Simulation summary

compound & space group & system & theory & remark & result \\
\hline
hydroxylated alpha-Al2O3 (0001) carrying 15.3 × 10¹⁴ bridging OH/cm² & - & band of the bend of OH bonded to two Al (the 3rd highest in wavenumber of 4 such; 2 modes per cell) at the reacting site after the step O-H* + Hf(MeCp)2Me(OMe) → O-Hf(MeCp)2(OMe)* + CH4, 1.4 nm² cell & rev-vdW-DF2 & such values missed their lab check in r2SCAN+rVV10; the product may have lower forms; less sure, as it couples to atoms that were held & intensity-weighted average harmonic wavenumber 672 cm⁻¹ \\
gaseous Ta(O)H2 & - & name: dihydridooxotantalum & ωB97X-D3(BJ) & - & harmonic normal-mode frequency no. 1 of 6 counted from the lowest 481 cm⁻¹; harmonic normal-mode frequency no. 2 of 6 counted from the lowest 579 cm⁻¹; harmonic normal-mode frequency no. 3 of 6 counted from the lowest 711 cm⁻¹; harmonic normal-mode frequency no. 4 of 6 counted from the lowest 1055 cm⁻¹; harmonic normal-mode frequency no. 5 of 6 counted from the lowest 1840 cm⁻¹; harmonic normal-mode frequency no. 6 of 6 counted from the lowest 1862 cm⁻¹ \\
monoclinic hafnia & P2_1/c & Sr–H defect pair (Sr(Hf)–H(i)), charge -1, C1 symmetry, local vibrational mode: the 2nd highest of 2, a bend or wag of H across its bond to O & r2SCAN & - & wave number within the harmonic approximation 883 cm⁻¹; harmonic vibrational frequency with ¹⁸O substituted for ¹⁶O at an O site 0.97 Å from the defect H atom 880 cm⁻¹ \\
(0001)-oriented β-Si3N4 with 6.0 NH2 and 6.0 NH surface species per nm² & - & band of the bend of NH bonded to two Si (the higher in wavenumber of 2 such; one mode per cell) at the reacting site before the step N-H* + SiMe3Cl → N-SiMe2Cl* + CH4, 1.5 nm² cell & PBEsol & such values missed their lab check in r2SCAN+rVV10 & wave number (harmonic) 1186 cm⁻¹ \\
a-SiO2 (4.1 OH/nm²) & - & band of the Si-O stretch of OH bonded to Si (mixed with the motion of the slab's own bonds; 4 modes per cell) at the reacting site before the step O-H* + SiMe2(NMe2)2 → O-SiMe(NMe2)2* + CH4, 1.5 nm² cell & PBEsol & such values missed their lab check in r2SCAN+rVV10; one small patch, and a learned potential made the glass & intensity-weighted average harmonic wavenumber 944 cm⁻¹ \\
Cl-covered Si(001)-2×1 & - & band of the rock of GeH3 bonded to Ge (2 modes per cell) at the reacting site after the step GeH4(g) + Cl* → GeH3* + HCl(g) (at a surface Ge atom next to Si), 2.4 nm² cell & rev-vdW-DF2 & the product may have lower forms & intensity-weighted average harmonic wavenumber 459 cm⁻¹ \\
monoclinic zirconium dioxide & - & C interstitial (C(i)), charge +2, C1 symmetry, local vibrational mode: the highest of 3 & r2SCAN & its lab check passed, but had no case like this & wave number within the harmonic approximation 1282 cm⁻¹; harmonic wavenumber ν̃ with the defect's carbon-12 atom replaced by carbon-13 1250 cm⁻¹; harmonic vibrational frequency with ¹⁸O substituted for ¹⁶O at an O site 1.31 Å from the defect C atom 1263 cm⁻¹ \\
otherwise H-terminated Ge(110) & - & band of the rock of GeH3 bonded to Ge (2 modes per cell) at the reacting site before the step GeH3* → GeH* + H2(g) (at two bonded surface atoms (Ge-GeH3 and Ge-H)), 1.4 nm² cell & r2SCAN+rVV10 & - & intensity-weighted average harmonic wavenumber 453 cm⁻¹; harmonic wavenumber ν̃ of the deuterated analogue (D instead of H) 332 cm⁻¹ \\